Crystal  Symmetry  System  Functional  Remark  Total magnetic moment per atom [μ_B/atom]
tetragonal RuCaO$_4$  I4$_1$/amd  -  LDA  -  0.00
U2OsC2  I4/mmm  +2.4% biaxial strain in the (001) plane  r2SCAN  doubtful  0.40